Computed values

When dicarbonyl(methylcyclopentadienyl)(nitrosyl)molybdenum adsorbed on bare (111) face of copper (0.88 nm² surface unit cell, gas-phase pressure of 10 Pa) is calculated with transition-state theory on r²SCAN+rVV10, the log10 of the equilibrium fractional coverage by the intact molecule, ignoring reactions (250 °C) is -2.4.